{"compound": "Zr3GeO8", "space_group": "P-43m", "method": "DFT (LDA)", "remark": "doubtful: it includes the strain energy of another functional's geometry", "energy of mixing from GeO2 and ZrO2 in the Pbcn structure [meV/atom]": -105.2}